DFT results

With PBEsol+SOC, we obtain for the (100) surface plane of uranium cobalt phosphide UCoP2 (space group P4/nmm) (slab thickness = 3.6 Å) a D(E) averaged from about 0.2 eV below to about 0.2 eV above E_F of 1.834 states/eV per atom, a maximum site-projected spin moment of 1.329 μ_B and a maximum absolute m_orb over all atomic sites of 1.241 μ_B.